Within LDA (VWN), YTi2N3 (I4/mmm) (on the lattice of YZr2N3) is found to have a theoretical bandgap energy of 0.00 eV.

Within r2SCAN+rVV10, SnGe3SeS2Te (#6) is found to have a theoretical bandgap energy of 0.61 eV.

Within DFT (PBEsol), La5LiS8 (I-4) is found to have a theoretical bandgap energy of 1.70 eV.

Within HISS, Ta2Mn (P21/m) is found to have a theoretical bandgap energy of 0.00 eV.